rev-vdW-DF2 predicts that the reaction MoCl2* + H* → MoCl* + HCl* on Si-terminated Mo3Si(110) (remark: this method puts whole depositions too far uphill) has a ΔE of reaction with adsorbates at infinite separation of 1.08 eV.
RPBE//rev-vdW-DF2 predicts that the reaction SiCl(CH3)2* → SiClCH3* + CH3* on Co(0001) (remark: not checked against measurements) has a ΔE of reaction with adsorbates at infinite separation of 0.19 eV.
rev-vdW-DF2//r2SCAN+rVV10 predicts that the etch step CCl4(g) → CCl2 (on 2 Ni) + 2 Cl (each on 1 Si), where the CCl2 is held only through its Cl, with no bond from its C to the surface (CCl4 breaking its C-Cl bond) on bare NiSi(010) slab (Miller indices referred to the Pnma cell with b shortest) (1.13 nm² cell) (remark: not checked against measurements; a far lower form of the product probably exists; a structure isn't fully relaxed; the surface is metastable, as it has a lower form) has a reaction energy referenced to the separated reactants of -1.96 eV.
rev-vdW-DF2//r2SCAN+rVV10 predicts that the reaction MoOCl4 → MoOCl3* + Cl* at a full inhibitor layer of (dimethylamino)trimethylsilane (bound by SiMe3(NMe2) → SiC5H14N* + ½ H2; 2.0 per nm²), less one molecule per cell, on bare Mo(110) surface (1.54 nm² cell) (remark: not checked against measurements) has an adsorbed-product state energy with respect to the isolated reactants of -6.95 eV.
rev-vdW-DF2//r2SCAN+rVV10 predicts that the reaction SiCl2(g) → SiCl2* (addition to dangling bonds; the Si atom bridges the two sites) at two neighbouring atoms of a step's edge (bare Si and bare Si) on otherwise H-covered 4H-SiC(000-1) with bilayer steps (2.62 nm² cell) (remark: not checked against measurements; a structure isn't fully relaxed; its electronic state is in doubt) has an energy of reaction, from isolated reactants to product of -3.25 eV.
RPBE//rev-vdW-DF2 predicts that CH3OH(ads) → CH2OH(ads) + H(ads) on Si-terminated C54-phase TiSi2(111) (remark: not checked against measurements) has a ΔE of reaction with adsorbates at infinite separation of 0.31 eV.
r2SCAN+rVV10//rev-vdW-DF2 predicts that the reaction Ru(dmbd)(CO)3* + O* → Ru(dmbd)(CO)2* + CO2* on Ru(10-11) (dmbd: 2,3-dimethylbutadiene) (remark: this method puts whole depositions too far uphill) has a ΔE of reaction with adsorbates at infinite separation of 0.64 eV.
rev-vdW-DF2//r2SCAN+rVV10 gives the etch step *Zr + *OH + HBr(g) → *Zr-Br + H2O(g) (HBr turning OH into H2O) on hydroxylated monoclinic ZrO2(-111) surface bearing 4.5 bridging OH/nm² (1.33 nm² cell) (remark: not checked against measurements) a net reaction energy including product desorption, relative to the separated reactants of -0.66 eV.
r2SCAN+rVV10//rev-vdW-DF2 gives the surface reaction CH3CHC(O)CHCHCHC(ads) + O(ads) → CH3CHC(O)CCHCHC(ads) + OH(ads) on Ir(111) (remark: not checked against measurements) a ΔE of reaction with adsorbates at infinite separation of 0.53 eV.
optB88-vdW//rev-vdW-DF2 predicts that the reaction CCHCHCHC* + O* → CCHCCHC* + OH* on Ni(111) (remark: not checked against measurements) has a ΔE of reaction with adsorbates at infinite separation of 1.03 eV.
r2SCAN+rVV10 predicts that the reaction C2H2(g) → C2H2* (addition to dangling bonds; one C atom bonds to each site) at neighbouring atoms of two dimers in one row (bare Si and bare Si) on adsorbate-free Si(001)-(2×1) (2.36 nm² cell) (remark: not checked against measurements; a state with two lone dangling bonds may have a lower, spin-polarized form; other bonds change too) has an energy of reaction, from isolated reactants to product of -2.97 eV.
optB88-vdW//rev-vdW-DF2 gives the reaction CoH(PF2)(PF3)* → CoH(PF3)* + PF2* on Al/Co-terminated CoAl(110) (remark: this method puts whole depositions too far uphill; a ligand is bound by another atom than usual; the program warned about an electronic state) a ΔE of reaction with adsorbates at infinite separation of 0.15 eV.
r2SCAN+rVV10//rev-vdW-DF2 predicts that the reaction cyclo[C(O)CCHCH2CCHCHCH2]* → cyclo[CCCH2CHCHCCH2CH]* + O* on Rh(211) (remark: not checked against measurements; the slab's lower magnetic state isn't used) has a ΔE of reaction with adsorbates at infinite separation of 0.00 eV.
rev-vdW-DF2 gives the loss of one H atom from adsorbed CH3C(O)N to the Cu(111) surface, leaving CH2C(O)N* and H* (remark: not checked against measurements) a ΔE of reaction with adsorbates at infinite separation of 1.29 eV.
HSE06-D3(BJ)//r2SCAN+rVV10 predicts that the etch step (*Ge)2(*GeCl)GeCl → the surface without it + GeCl2(g) (GeCl2 leaving, with its neighbour's Cl; once the site has reacted with 1 Cl2) on bare Ge(100), with buckled dimers (p(2×2)) (1.28 nm² cell) (remark: not checked against measurements; for the first to leave a perfect terrace; it's only for a move to another site; other bonds change too) has an energy of reaction to the adsorbed products, desorption energy not included of 2.38 eV.
optB88-vdW//r2SCAN+rVV10 predicts that the reaction Mo(cht)(CO)3 → Mo(cht)(CO)2* + CO (Mo(cht)(CO)3 = tricarbonyl(cycloheptatriene)molybdenum) on amorphous TiO2 with 4.1 OH per nm² (1.46 nm² cell) (remark: not checked against measurements; one patch of a glass that a learned potential made) has an adsorbed-product state energy with respect to the isolated reactants of 0.04 eV, an energy of the separated products relative to the separated reactants of 0.28 eV and a by-product desorption energy of 0.24 eV.
RPBE//rev-vdW-DF2 gives the W(110) surface reaction H* + ZnCl* → HCl* + Zn* (remark: this method puts whole depositions too far uphill) a ΔE of reaction with adsorbates at infinite separation of 1.75 eV.
r2SCAN+rVV10 predicts that the reaction O-H* + Mo(C6H6)2 → O-Mo(C6H6)(C6H6·H)* on Cu native-oxide surrogate, Cu2O(100) with 5.6 bridging OH per square nanometer (1.43 nm² cell) (remark: not checked against measurements; a structure isn't fully relaxed) has an adsorbed-product state energy with respect to the isolated reactants of -0.23 eV.
optB88-vdW//rev-vdW-DF2 predicts that AlI* dissociation to Al* and I* on Al-terminated Al3Ta(110) (remark: this method puts whole depositions too far uphill; the surface itself rearranges) has a ΔE of reaction with adsorbates at infinite separation of -0.30 eV.
optB88-vdW//r2SCAN+rVV10 gives the reaction [Cl]* + Ru(EtCp)2 → EtCp* + [Cl]Ru(EtCp) (Ru(EtCp)2 = bis(ethylcyclopentadienyl)ruthenium) at a full inhibitor layer of chlorotrimethylsilane (bound by SiMe3Cl → SiC3H9* + Cl*; 2.2 per nm²) on bare TiN(100) (1.78 nm² cell) (remark: not checked against measurements; the reference layer relaxed to a lower form) an energy of the separated products relative to the separated reactants of 3.69 eV.
optB88-vdW//r2SCAN+rVV10 gives the reaction MeSH → SMe* + H* (by S-H scission, opening one of the surface's Si-O bonds; MeSH = methanethiol) on amorphous SiO2 with a methylated surface, used as a model of SiOCH, having 2.8 Si-CH3 and 1.4 OH per square nanometer (1.45 nm² cell) (remark: not checked against measurements; one patch of a glass that a learned potential made; the slab may have a lower form) an adsorbed-product state energy with respect to the isolated reactants of -0.23 eV.
RPBE//rev-vdW-DF2 gives HBr* → Br* + H* on Si-terminated NbSi2(10-12) (remark: not checked against measurements) a ΔE of reaction with adsorbates at infinite separation of -1.49 eV.
HSE06-D3(BJ)//r2SCAN+rVV10 gives the reaction O-H* + HfCp2Cl2 → O-Hf(C5H5)Cl2* + CpH (HfCp2Cl2 = dichlorobis(cyclopentadienyl)hafnium) on amorphous MoO3 with 4.1 OH per nm² (a model of molybdenum's native oxide) (1.46 nm² cell) (remark: not checked against measurements; includes a surface proton's move; one patch of a glass that a learned potential made) an energy of the separated products relative to the separated reactants of -0.81 eV.
rev-vdW-DF2 gives the dissociation of SiIN(C(CH3)(NCH3))(CH3)* into Me-amd* and SiI* on the Si-terminated IrSi(011) surface (axes b < a < c) (Me-amd: N,N'-dimethylacetamidinate) (remark: not checked against measurements; an adsorbate has partly split) a ΔE of reaction with adsorbates at infinite separation of 0.41 eV.